First-principles data

Within GGA-PBEsol, InGa2AlSb2As2 [Cm] (-3% uniaxial strain along [001]) is found to have an E_strain of 6.421 meV/atom and an applied uniaxial stress (σ > 0 for tension) of -2.495 GPa.
Within PET-MAD-S 1.6 (machine-learned potential), NbIr3 [Pm-3m] (+3% uniaxial strain along [110]) is found to have an E_strain of 18.66 meV/atom and an applied uniaxial stress (σ > 0 for tension) of 12.68 GPa.
Within r2SCAN-L, zincblende beryllium selenide (+3% (001) biaxial strain) is found to have an E_strain of 12.66 meV/atom and a ⟨σ∥⟩ (tension positive) of 3.808 GPa.
lead diselenide [Pa-3] (+1.2% (111) biaxial strain) was studied in GFN1-xTB (tight binding), where its E_strain equals 1.630 meV/atom and its ⟨σ∥⟩ (tension positive) equals 0.816 GPa.
palladium diselenide [P21/c] (-2% (001) biaxial strain) was studied in rVV10, where its E_strain equals 2.471 meV/atom and its ⟨σ∥⟩ (tension positive) equals -0.915 GPa.
kotulskite (PdTe) [P63/mmc] (+1.2% biaxial strain in the (10-10) plane) was studied in PET-MAD-S 1.6 (machine-learned potential), where its E_strain equals 1.006 meV/atom and its ⟨σ∥⟩ (tension positive) equals 0.661 GPa.
Within PET-MAD-S 1.6 (machine-learned potential), Zr3AgZn2 [P4/mmm] (+1.6% (001) biaxial strain) is found to have an E_strain of 0.685 meV/atom and a ⟨σ∥⟩ (tension positive) of 0.297 GPa.
K2AgSb [Cmcm] (uniaxial strain ε = -1.5% along [100]) was studied in vdW-DF3-opt1, where its E_strain equals 1.039 meV/atom and its applied uniaxial stress (σ > 0 for tension) equals -0.627 GPa.